In2Ga4AsPSb4 (space group P3m1, no. 156), periodic 2/2 multilayer | PBE (remark: doubtful: it includes the strain energy of another functional's geometry) | energy of formation -0.2 eV/atom
Y2Te2Se, 2D form, bilayer, 0° twist, Te atop Y | LDA | ionization energy 5.9 eV
indium(II) sulfide (InS), 2D form, 180°-twisted bilayer, S-on-S stacking | BLYP | ionization energy 6.0 eV
lanthanum yttriate (LaYO3) (space group P-3m1, no. 164), periodic 2/2 multilayer | PBE | density 6.039 g/cm³ | mean distance to the nearest neighbour 2.365 Å | lattice constant a 3.815 Å | lattice constant c 12.03 Å | mean distance from La to its 7 nearest neighbours 2.510 Å | mean distance from Y to its 7 nearest neighbours 2.422 Å